Calculated properties

compound & symmetry & system & theory & remark & result \\
\hline
diffusion of the Si vacancy along the coincidence interface of tetragonal MoSi2(110) with Ti(0001) & - & matched at 4:9 surface cells, rotated by 0.1°, Ti strained by 2.8% and 2.5% & PBEsol & the same calculation in r2SCAN missed its lab check; an idealized interface & segregation energy from the same defect in bulk MoSi2 (negative if bound) -1.26 eV \\
AlN(0001), with OH on three in four of the top Al atoms and H2O on the rest, after adsorbing 1.0 HF per nm² & - & 1.00 nm² cell & r²SCAN+rVV10 & a rebuilt layer, which a real surface needn't reach; the polar slab has an unscreened field; the starting surface has a lower form & shift of the vacuum level from the unmodified surface (against the potential deep in the slab) 0.67 eV \\
the reaction CoH(PF3)4* + H* → Co(PF3)4* + H2* on Si-terminated CoSi2(111) precovered with 8.1 H per nm² & - & 1.49 nm² cell & r²SCAN+rVV10//rev-vdW-DF2 & the same calculation in rev-vdW-DF2 missed its lab check on clean surfaces' barriers; the layer has a lower arrangement that the search missed; the clean surface's cell may differ in width; the clean surface's value is doubtful; further bonds break past the saddle & energy of the transition state less that on the clean surface, both relative to the gas -0.42 eV \\
perovskite CaTiO₃ supercell of 8 formula units with 1 Ca replaced by La and another 1 by Na & - & cell relaxed to zero stress, most favorable configuration found, in space group Pm, pseudocubic coordinate system with a ≤ b ≤ c & LDA & the same calculation in PBEsol on the r2SCAN+rVV10 structure missed its lab check & optical permittivity along a 6.32; optical permittivity along b 6.32; optical permittivity along c 6.20 \\
fluorinated monoclinic HfO₂(1̄11) surface with 18.3 F atoms per nm² & - & one impact of a neutral 50 eV Xe atom, normal incidence, impact parameters 1.14 Å to F (1.0 Å above the surface) and 1.30 Å to Hf (0.5 Å below), slab at 0 K, depth measured from the topmost host atom, positive inward & r²SCAN molecular dynamics & one trajectory, not a mean & depth of the projectile (at 1.3 fs) -4.37 Å; depth of the projectile (at 8.9 fs) -3.72 Å; depth of the projectile (at 16.5 fs) -3.07 Å; depth of the projectile (at 24.3 fs) -2.42 Å; depth of the projectile (at 32.6 fs) -1.78 Å; depth of the projectile (at 41.6 fs) -1.15 Å \\
splitting of the Ti–N bond of Ti(OH)₃-NH₂ (a molecular model of the oxidised surface of titanium nitride) on reaction with H₃PO₄ in water & - & 3 extra explicit H2O, [etchant] = 1 M, incoming ligand coordinates to the metal first & r²SCAN-D4/SMD//B3LYP-D4 & this method missed its lab check; the change with temperature is unreliable; the metal has fewer neighbors than in many solids, so may react far more easily than its film; the metal may hold too few waters; ωB97M-V's barriers on metals are below measured ones & log10 of the Eyring rate per bond in s⁻¹ (80 °C, 1 mol/L of etchant) 6.2; log10 of the Eyring rate per bond in s⁻¹ (160 °C, 1 mol/L of etchant) 7.6 \\
amorphous In-Zn oxide (In:Zn = 2:1) & - & O atom (neighbours Zn at 2.07 Å (which has 4 O), In at 2.12 Å (5 O), In at 2.14 Å (6 O), In at 2.15 Å (5 O)), defect-free, quenched sample 4, 1 eV broadening, energy scale calibrated to ZnO's measured peak & r²SCAN with half a core hole & such values missed their lab check; a learned potential made the glass & onset of the O K-edge absorption (where the cross-section reaches 0.25 Mb) 531.43 eV; centroid of the O K-edge absorption (over 528 to 548 eV) 538.58 eV; peak energy of the O K-edge absorption (1st of 3 peaks) 533.2 eV; peak energy of the O K-edge absorption (2nd of 3 peaks) 537.7 eV; peak energy of the O K-edge absorption (3rd of 3 peaks) 541.3 eV \\
Cp–SiCl₂ bond breaking, cyclo[CH(SiCl₂)CHCHCHCH]* → (Cp)* + SiCl₂*, on Mo/Si-terminated tetragonal MoSi₂ (110) & - & - & rev-vdW-DF2 & - & Si-C distance in the transition state (breaking bond) 2.83 Å; magnitude of the transition state's imaginary frequency (rigid slab) 60 cm-1; net Bader charge on the adsorbate in the transition state -0.49 e; zero-point correction to the forward barrier -0.02 eV \\
amorphous In-Ga-Zn-O (In:Ga:Zn = 3:2:1) & - & O atom (bonded to 1 In, 1 Ga and 2 Zn; to 1 Ga and 2 Zn without the defect; 2.70 Å from the defect) at an O vacancy holding one H (charge +1; as H on metal; the missing O was bonded to 2 In, 1 Ga and 1 Zn; nearest metals In at 2.0 Å, In at 2.1 Å, Ga at 2.7 Å, Zn at 2.9 Å and Zn at 3.0 Å) & LAK on r²SCAN geometries & such values missed their lab check; a learned potential made the glass & quadrupole coupling C_Q of ¹⁷O -2.91 MHz \\
the gas-phase protolysis MoCl4 + CH3SH → Mo(CH3S)Cl3 + HCl & - & - & CCSD(T)//ωB97X-D3(BJ) & the same calculation in ωB97M-V missed its lab check on activation energies; its basis overbinds saddles with such heavy atoms, so the barrier is probably too low & activation enthalpy at 298 K (from separated reactants, triplet path) 21.7 kJ/mol \\
a shorted capacitor of polar (Pca21) Hf0.5Zr0.5O2 (001) between Ti-ended TiB2(0001) electrodes & - & 8 cation planes thick, ordered alloy, AlB2-type TiB2 strained to fit the film, abrupt single-domain model, polarization counted from cubic fluorite, polarized from bottom to top, with one O moved from the film's outermost layer into the electrode at the bottom interface, one per 79 Å², neutral cell, planes counted from the interface that the polarization points away from & r²SCAN+rVV10 & not checked against measurements & out-of-plane polar cation-anion offset in cation plane 2 0.24 Å; out-of-plane polar cation-anion offset in cation plane 3 0.26 Å; out-of-plane polar cation-anion offset in cation plane 4 0.26 Å; out-of-plane polar cation-anion offset in cation plane 5 0.26 Å; out-of-plane polar cation-anion offset in cation plane 6 0.25 Å; out-of-plane polar cation-anion offset in cation plane 7 0.23 Å \\
a-SnO₂ & - & one Ar atom, deepest energy well in a single cell, centered 1.93 Å from the closest atom of the undisturbed matrix, with a closest contact of 2.56 Å between Ar and O & r²SCAN on r²SCAN+rVV10 geometries & not checked against measurements; a learned potential made the glass & solution energy (from the free gas, negative if bound) 2.49 eV \\
pristine Si₀.₅Ge₀.₅(100) with buckled dimers in a p(2×2) arrangement & - & Cl atom (bonded to Ta, and to Si of the surface) of intact adsorbed TaCl5, surface coverage 0.82 nm⁻² & r²SCAN ΔSCF on r²SCAN+rVV10 geometries & its lab check passed, but had no case like this; one random arrangement of the alloy; partly dissociated, with a bond stretched by over 18% & core-level Cl 2p3/2 binding energy (from the vacuum level of the adsorbate-free surface, calibrated to one measured line) 204.26 eV \\
gas-phase ligand exchange Co(acac)2 + BCl₃ → Co(acac)Cl + BCl₂OC(CH₃)(CHC(CH₃)(O)) & - & acac: acetylacetonate & PBE0-D3(BJ)//ωB97X-D3(BJ) & not checked against measurements & transition-state enthalpy at 298 K (relative to the separated reactants, quartet path, step 1 of 2) -24.6 kJ/mol \\
α-cristobalite SiO2(101) with 4.9 single silanols per nm² & - & etch step (*O)2SiF2 + HCl(g) + NH3(g) → (*O)SiClF2 + *OH + NH3(g) (HCl breaking the Si-O back bond, with NH3 as the proton's relay; once the site has reacted with 1 HF), 1.63 nm² cell & r²SCAN+rVV10 & not checked against measurements & reaction energy (from the separated reactants to the separated products) 0.16 eV; reaction energy (from the separated reactants to the separated products, at the best site found) 0.01 eV; reaction energy (from the separated reactants to the adsorbed products, before desorption) -0.60 eV \\
interstitial hydrogen near the interfaces of SiO₂ with the two polar faces of Al₀.₂₅Ga₀.₇₅N & - & 2.6 Å into the Al0.25Ga0.75N from interface 2, the N face, (000-1), of Al0.25Ga0.75N against SiO2, bonded to 1 N at charge +1, bonded to 3 Al at charge -1, Fermi level at the VBM of Al0.25Ga0.75N, against H2 molecules & HSE06 & one site in one model; not checked against measurements & formation energy (charge +1) -1.64 eV \\
HfO2/SiO2 on Si(110) & - & Si dangling bond (backed by three Si, a centre of the Pb family) near the interface, 0.6 Å into the Si from interface 4, the lower (110) face of Si against SiO2, total charge 0, reaction: Si• + H2 → Si-H + H & HISS & one path at one site in one model; the same calculation in HSE06 missed its lab check & reaction energy from separated reactants to separated products 1.04 eV \\
amorphous Ga-Zn oxide (Ga:Zn = 2:1) & - & O atom (neighbours Ga at 1.81 Å (which has 4 O), Ga at 1.91 Å (5 O), Zn at 1.99 Å (4 O)), defect-free, quenched sample 4 & LAK ΔSCF on r²SCAN geometries & not checked against measurements; a learned potential made the glass & core-level O 1s binding-energy shift (relative to its element's mean in the defect-free film) -0.21 eV \\
splitting of CH₃OH* into CH₃* and OH* on the (111) face of rhodium with preadsorbed fluorine at 11.9 × 10¹⁴ cm⁻² & - & cell cross-section 1.01 nm^2 & harmonic transition-state theory on RPBE//rev-vdW-DF2 & - & log10 of the forward rate constant in s⁻¹ (200 °C) -19.5; log10 of the forward rate constant in s⁻¹ (300 °C) -13.8; log10 of the forward rate constant in s⁻¹ (400 °C) -9.7; log10 of the backward rate constant in s⁻¹ (300 °C, per site at unit coverages) -1.5; log10 of the reaction probability per collision from the gas (300 °C, if the layer doesn't block it) -27.5 \\
MgO & Fm-3m & B on Mg's site next to B on Mg's site, charge +1, spin 1/2, about C2 symmetry, nucleus: O with 6 Mg at 2.01 to 2.15 Å, 4.04 Å from the atom with the most spin, mean of 2 alike & r²SCAN on HSE06 geometries & this charge is never the stable one & quadrupole coupling eQVzz/h of ¹⁷O -0.34 MHz; net spin on the atom (in its Voronoi cell) 0.002 electrons \\
amorphous In₂O₃ & - & In atom (bonded to 5 O at 2.09 to 2.22 Å), undefected host, quenched structure no. 5 & r²SCAN with semicore states & such values missed their lab check, which had only other elements; a learned potential made the glass & quadrupole coupling C_Q of ¹¹⁵In -178 MHz \\
Y-doped ferroelectric orthorhombic HfO₂ (Pca2_1) with 12.5% of the cations substituted, the dopants clustered on neighboring sites and charge-compensating vacancies on 3.12% of the O sites & - & stress-free Hf₂₈Y₄O₆₂ supercell, uniform polarization switching through the Pbcm phase, oxygen passing through the cation planes & HSE06 on r²SCAN+rVV10 geometries & - & calculated band gap (at the transition state) 4.89 eV \\
a single W adatom on Mo(110) with Pd in a quarter of its top layer & - & - & transition-state theory on PBEsol with r²SCAN+rVV10's prefactor & not checked against measurements; the added element's arrangement is assumed; the prefactor is assumed, and may be tenfold off & rate per path of exchange with a surface atom (25 °C) 0.00040 s⁻¹; rate per path of exchange with a surface atom (100 °C) 0.56 s⁻¹; rate per path of exchange with a surface atom (250 °C) 2100 s⁻¹; rate per path of exchange with a surface atom (400 °C) 210000 s⁻¹ \\
clean GaN(101̄0) surface & - & ordered monolayer of the phosphonic acid C2H7O3P (R-PO(OH)2 → RPO3H* + H*, R = ethyl, H* on a surface anion) & optB88-vdW on rev-vdW-DF2 geometries & not checked against measurements; a small difference, which magnifies errors; at one density or more, protons moved, so the layer isn't quite the equation's product & reaction energy per added molecule (on going from 2.43 to 3.04 per nm², negative if favourable) -6.0 eV; reaction energy per added molecule (on going from 3.04 to 4.06 per nm², negative if favourable) -1.9 eV \\
amorphous InGaO_x (In/Ga = 1/5) & - & H atom (neighbours Ga at 1.65 Å (which has 4 O), Ga at 1.80 Å (4 O); nearest O at 2.33 and 2.37 Å; H at 2.00 Å) at an O vacancy with two H 4.0 and 5.8 Å away (charge +2; as one H on metal and a hydroxyl; the missing O was bonded to 3 Ga; the metals nearest to the vacant site are Ga at 2.1 Å, Ga at 2.2 Å, Ga at 2.6 Å, Ga at 2.8 Å and Ga at 3.0 Å) & LAK on r²SCAN geometries & such values missed their lab check, which had only other elements; a learned potential made the glass; includes a lasting rearrangement of the glass & quadrupole coupling C_Q of ²H 0.057 MHz; field-gradient asymmetry η 0.73 \\
beta-Si3N4 & P63/m & Ge on Si's site next to interstitial H, net spin 1 μB at charge -2 and 0 μB at charge -3, in a metastable form at charge -3 & HISS & it has rearranged away from the named sites; one charge is never the lowest (negative U); the pair isn't bound at some charges; this method missed its lab check & transition level above valence band (-2/-3) 6.44 eV; transition level below conduction band (-2/-3) 0.19 eV \\
Al(hfac)I2 adsorbed on Al/Cu-terminated θ-CuAl2(101) & - & hfac: hexafluoroacetylacetonate & optB88-vdW//rev-vdW-DF2 & the same calculation in rev-vdW-DF2 missed its lab check on binding energies; some starts fell apart, so it may be short-lived & harmonic free energy of adsorption at 10 Pa (200 °C) -0.60 eV; harmonic free energy of adsorption at 10 Pa (300 °C) -0.30 eV; harmonic free energy of adsorption at 10 Pa (400 °C) 0.00 eV \\
NiSi₂ & Fm3̄m, No. 225 & Sn_Si defect & optB86b-vdW on r²SCAN geometries & not checked against measurements & solution energy (against bulk Sn and bulk Si) 1.18 eV \\
the reaction NbH3Cp2* → NbH2Cp2* + H* on Si-terminated NbSi2(10-12) precovered with 4.9 I per nm² & - & 2.05 nm² cell & harmonic transition-state theory on RPBE//rev-vdW-DF2 & the surface itself rearranges; any barrier to entering the layer is left out; may be too fast, as any rise to the separated fragments isn't counted & log10 of the reaction probability per collision from the gas (300 °C, if the layer doesn't block it) -17.0 \\
the gas-phase abstraction ReF6 + SiCl3 → ReF5 + SiCl3F & - & - & PBE0-D3(BJ)//ωB97X-D3(BJ) & the same calculation in ωB97M-V missed its lab check on transition metals' reaction enthalpies; strong spin-orbit coupling is left out & reaction enthalpy at 298 K -250.4 kJ/mol \\
MgCl₂(101̄4) surface & - & ligand transfer Cl* + Hdmae → dmae* + HCl (dmae = 2-dimethylaminoethoxide), which hands dmae to a top Mg atom (originally bonded to 5 Cl), 1.56 nm^2 surface supercell & r²SCAN+rVV10 & - & Bader charge of the reacting Cl atom at the transition state -0.70 e; Bader charge of the reacting H atom at the transition state 0.56 e; Bader charge of the reacting O atom at the transition state -1.30 e \\
reaction Rh(CH2CHCH2)(CO)2* → Rh(CH2CHCH2)(CO)* + CO* on Si-terminated MnP-type RhSi(011) (axes b < a < c) precovered with 12.6 H per nm² & - & cell cross-section 1.58 nm^2 & RPBE//rev-vdW-DF2 & the surface itself rearranges; the layer rearranges into a higher form than its reference, and a lower one may exist; no saddle was found on the path; the clean surface's value is doubtful & energy of the proposed path's top less that on the clean surface, both relative to the gas 2.13 eV \\